Computed values

a dielectric-dependent hybrid + SOC gives the BiAlO3–NaSbO3 heterointerface on NaSbO3(001) (remark: this method failed a lab check: barrier for electrons) a conduction band lineup (NaSbO3 measured from BiAlO3) of -0.592 eV.

r2SCAN+rVV10 with HSE06 band edges predicts that the 2D heterostructure SiH/MoTeS has a conduction band lineup (SiH measured from MoTeS) of 2.11 eV.

r2SCAN+rVV10 with HSE06 band edges gives the cubic LaAlO3(110)/hexagonal WS2(0001) interface a valence band lineup (LaAlO3 measured from WS2) of -1.75 eV and a conduction band lineup (LaAlO3 measured from WS2) of 1.61 eV.

r2SCAN+rVV10 gives half-Heusler YNiSb(110) grown on monoclinic Cu2GeSe3(010) an interface separation energy of 1.66 J/m^2, a smallest cross-interface atomic separation of 2.19 Å and an interface dipole of -1.19 eV.

r2SCAN+rVV10 gives P21/c HfO2(10-1) on P4mm BaTiO3(110) an interface separation energy of 2.15 J/m^2 and a smallest cross-interface atomic separation of 1.88 Å.

r2SCAN+rVV10 with HSE06 band edges predicts that the cubic PbF2(110)/cubic InAs(110) interface, fit 2 has a valence band lineup (PbF2 measured from InAs) of -2.95 eV and a conduction band lineup (PbF2 measured from InAs) of 2.19 eV.

r2SCAN+rVV10 predicts that Ag(111)/LiYF4(112) (scheelite type) (remark: this method failed a lab check: a work of adhesion's change between two substrates) has a work of interfacial separation per unit area of 0.400 J/m^2, a work of adhesion (limited to the metal's work of cohesion) of 0.397 J/m^2 and a θc of 133 °.

r2SCAN+rVV10 predicts that rhombohedral CdCl2(0001) grown on β-TeO3(0001), fit 2 has an interface separation energy of 0.210 J/m^2, a smallest cross-interface atomic separation of 2.83 Å and an interface dipole of -0.375 eV.